Calculated properties

Within r²SCAN, manganese boride (Mn3B4) [#71] (at 4 GPa) is found to have a longest center-to-vertex distance in the Mn coordination polyhedron of 2.351 angstrom and a relative change in volume ΔV/V0 of -1.655 %.
lithium manganese oxide (Li7Mn5O12) [#10] (-2% biaxial strain in the (100) plane) was studied in PBEsol, where its longest center-to-vertex distance in the Mn coordination polyhedron equals 1.956 angstrom and its (100) out-of-plane strain equals 1.078 %.